Mo2S2TeSe (R3m), superlattice period 2 + 2 by PET-OMat-S+D3(BJ) (machine-learned potential) → formation energy -0.7 eV per atom
TiWCo4 (F-43m) by DFT-PBEsol (remark: doubtful: it includes the strain energy of another functional's geometry) → formation energy -0.1 eV per atom